Simulation summary

PET-OMat-S (machine-learned potential) run on ordered WS1.5Se0.5, two-dimensional crystal, -1.5% uniaxial strain along the shortest lattice vector finished: elastic strain energy = 2.683 meV per atom, uniaxial stress (tension positive) = -1.949 N/m
LDA run on GeSi11 (Pmm2), under uniaxial strain of +2% in the [010] direction finished: elastic strain energy = 3.848 meV per atom, stress along the uniaxial loading direction (positive for tension) = 3.066 GPa
GGA-PBEsol run on ordered NiSi0.25Ge0.75 (Pm), +3% (100) biaxial strain, out-of-plane dimension fixed (remark: doubtful) finished: elastic strain energy = 22.45 meV per atom
r²SCAN+rVV10 run on titanium ruthenium iridium oxide TiRu2IrO8 (P2/m), under uniaxial strain of +1.6% in the [100] direction (remark: doubtful: it includes the strain energy of another functional's geometry) finished: elastic strain energy = 2.579 meV per atom
GFN1-xTB (tight binding) run on titanium vanadium molybdenum nitride Ti2VMoN4 (Cm), +3.6% (010) biaxial strain, out-of-plane dimension fixed finished: elastic strain energy = 31.68 meV per atom, average of the two in-plane principal stresses (tension taken as positive) = 13.52 GPa
GGA-PBE run on barium titanium tin oxide Ba2TiSnO6 (P4mm), biaxially strained by +1% in the (001) plane finished: elastic strain energy = 2.224 meV per atom, average of the two in-plane principal stresses (tension taken as positive) = 2.682 GPa
GGA-PBEsol run on ordered Sn0.5Ge0.5O2, two-dimensional crystal, -1.6% uniaxial strain along the shortest lattice vector finished: elastic strain energy = 3.167 meV per atom, uniaxial stress (tension positive) = -2.302 N/m
GGA-PBEsol run on hafnium zirconium niobium nitride HfZrNbN3 (I4mm), biaxially strained by +1% in the (110) plane finished: elastic strain energy = 4.445 meV per atom, average of the two in-plane principal stresses (tension taken as positive) = 6.410 GPa